Crystal	Symmetry	System	Functional	Remark	Formation energy [eV/atom]
monoclinic MoV₂Te₆	C2/m	-	SevenNet-0 (machine-learned potential)	doubtful: it includes the strain energy of another functional's geometry	-0.36
KBiSSe	R3m	R3m order with 50% unlike pairs	r2SCAN	-	-0.92
tetragonal Bi₂Cd₂RbCs	P4mm	-	HSE06	doubtful: it includes the strain energy of another functional's geometry	-0.39
orthorhombic SnZnCdO₄	Pmma	-	MS2	doubtful: it includes the strain energy of another functional's geometry	-1.54
hexagonal VNbNa₂S₄	P6̄m2	-	HSE06	doubtful: it includes the strain energy of another functional's geometry	-1.26
tetragonal Ga₂Co₄FeMn	P4/mmm	-	PBEsol	-	-0.25
Ba2SrIrSe6	Fm-3m	-	SevenNet-l3i5 (machine-learned potential)	-	-0.99
hexagonal V₃CrC₂N₂	P6̄m2	-	PBEsol	-	-0.62